Simulation summary

Compound, Space group, Case, Functional, Remark, Resistivity at 300 K [μΩ cm], lab value
ScSi, Pnma, on the lattice of TiSi, GGA-PBEsol, -, 14, unstrained ScSi (Cmcm): resistivity 30 μΩ cm (293 K)
tetragonal lutetium monotelluride, P4/nmm, -, GGA-PBEsol, doubtful, 37, -
cubic NiTaSi, F-43m, -2% biaxial strain in the (001) plane, GGA-PBEsol, -, 56, -
MgY2Cu, P4/mmm, on the lattice of MgY2Ag, GGA-PBEsol, doubtful, 64, -
orthorhombic CuPtMoTi, Pmmm, -, r2SCAN meta-GGA, -, 17, -
rhombohedral AuTi2C, R-3m, -, GGA-PBEsol, -, 43, -
monoclinic VTiC, Cm, -, r2SCAN meta-GGA, doubtful, 156, -
orthorhombic Nb2WTaC4, Pmm2, on the lattice of TaWMo2C4, r2SCAN meta-GGA, -, 50, -
hexagonal Nb5MoN6, P-62m, -, GGA-PBEsol, -, 17, -
LaNi2In, R-3m, -, GGA-PBEsol, -, 25, -
tetragonal Al3CuPd2, P4/mmm, -, r2SCAN meta-GGA, -, 9, -
tetragonal Ir3VTi4, I4/mmm, -, r2SCAN meta-GGA, -, 34, -